Computed values

Calculations on the removal of one surface atom as IrF6(g) on 15.7 F per nm² adsorbed on Ir(111) bearing a (2×2) quarter-monolayer of O in fcc hollows (1.02 nm² surface cell) with r²SCAN+rVV10 (remark: not checked against measurements; a rebuilt layer, which a real surface needn't reach; an upper bound) yield a lowest removal energy found among the sites, with any ligands supplied by the surface of 3.16 eV.